## MoSSe (Se-Mo-S upward) sliding atop MoSSe (S-Mo-Se upward) from AbA BcB to AbA CaC stacking, ε_biaxial = +4%, registry given bottom first, anions in caps
r²SCAN+rVV10 results
remark: not checked against measurements
shear-type domain boundary energy (Frenkel-Kontorova): 0.801 eV/nm
tensile-type domain boundary energy (Frenkel-Kontorova): 1.307 eV/nm
tensile soliton width (Frenkel-Kontorova model): 5.97 nm

## WSSe (Se-W-S upward) sliding atop WSSe (S-W-Se upward) from AbA BcB to AbA CaC stacking, 8 GPa out-of-plane compression, bottom-to-top site notation, anions capitalized
rev-vdW-DF2 results
remark: not checked against measurements; sensitive to the choice of valence shells
shear-type domain boundary energy (Frenkel-Kontorova): 1.882 eV/nm
tensile-type domain boundary energy (Frenkel-Kontorova): 2.962 eV/nm
tensile soliton width (Frenkel-Kontorova model): 3.34 nm